Calculated properties

Task: estimate the M06 result for Cs$_2$AuP (Cmcm).
Answer: calculated band gap 2.05 eV

Q: What does PBEsol give for silicon-site manganese in ZnSiO$_3$ (Ibam) (1/8 substitution)?
A: The net spin moment of the cell is 3 μB and the largest spin moment on one atom is 2.279 μB.

Q: What does HSE06 give for a (110)-oriented surface of L21 YCu$_2$In (d$_{slab}$ = 6.9 Å)?
A: The calculated band gap is 0.00 eV.

Q: What does HSE06 give for the (11-20) surface of CaCuSb (P63/mmc) (4.4 Å film)?
A: The electron affinity is 2.82 eV.